WNbO₄ in Cmmm, +0.75% axial strain in the [100] direction by DFT (PBE) → density of states within about 0.2 eV of the Fermi level 0.475 states/eV per atom
ZrTiGe₂ in Cmmm, P = 5 GPa by r2SCAN meta-GGA → density of states within about 0.2 eV of the Fermi level 0.399 states/eV per atom
Al₄Ga₂AsPSb₄ in P3m1, -0.8% isotropic strain within the (0001) plane by DFT (PBE) → energy relative to the unstrained cell 1.422 meV/atom, mean in-plane stress, positive in tension -0.998 GPa
Mo₂SeS₃, two-dimensional crystal, uniaxial Δa/a_0 = +1.2%, with a the shortest lattice vector by DFT (PBE) (remark: doubtful) → hole mass (harmonic mean over directions) 3.087 m_e
TaBiSr₂O₆ in Pmm2, P = 6 GPa by DFT (PBEsol) → longest distance from O to its first shell of neighbours 2.353 Å, change in volume -7.901 %
lambda-Ta₂O₅, P = 10 GPa by DFT (PBEsol) → electron effective mass 0.55 m_e
Nowotny–Juza ZnLiAs by CHGNet 0.3.0 (machine-learned potential) → volume 17.8 Å³/atom
Zn₄PtMn₃ in Cmmm, opposite spins on successive (100) layers by DFT (PBEsol) → density 9.754 g/cm³, mean distance to the nearest neighbour 2.617 Å